Computed values

- Ca1 Se1 (P63/mmc): DFT-r2SCAN shear modulus μ 34 GPa, modulus of elasticity 83 GPa
- C2 N1 Ta1 Tc1 W1 (Amm2): DFT-PBEsol density 13.60 g cm⁻³, E_compound − E_competing phases 74 meV atom⁻¹, DOS at EF 0.30 per eV per atom